Crystal  Space group  Case  Functional  ΔH$_f$ [eV/atom]
HgSnBi2  I-42d  -  r2SCAN+rVV10  0.14
CaLa$_2$Bi$_2$  P4/mbm  -  r²SCAN  -1.08
Gd2Os  P-3m1  -  r2SCAN+rVV10  0.12
Ac$_2$BiO$_2$  I4/mmm  -  r²SCAN  -2.88
tetranickel nitride  Pm$\bar{3}$m  -  r²SCAN  0.09
Ba$_4$Sr$_3$Zn  P4/mmm  -  r2SCAN+rVV10  -0.05
CsSm$_2$CuSe$_4$  Cmcm  -  r²SCAN  -1.76
Sc$_{30}$Ti$_6$N$_{36}$F  P1  spin polarisation off  r²SCAN  -2.11
ScMoO4  Pbcn  -  r2SCAN0  -2.83
Sc$_2$Hf$_3$N$_4$  P$\bar{3}$m1  -  r²SCAN  -1.77
Nb$_{18}$Al$_6$C$_{12}$O  P$\bar{6}$2m  spin polarisation off  r²SCAN  -0.72
ScZrN$_2$  P4/mmm  -  r²SCAN  -2.11